Computed values

RPBE ΔSCF on r²SCAN+rVV10 geometries predicts that a surface Ti atom (bonded to 8 Si, and to Cl of the adsorbate; level with the adsorbate-free surface's top heavy atom; one of 2 alike) beside reacted TiCl4 (split into Cl3Ti (on Si and Ti) and Cl (on Ti)) on bare TiSi2 (001) substrate (C54 phase) (surface concentration Γ = 0.64 nm⁻²) (remark: its lab check passed, but had no case like this; the thin slab distorts; the surface is metastable, as it has a lower form; other products may be lower) has a Ti 2p3/2 CLS relative to the substrate component of 0.66 eV.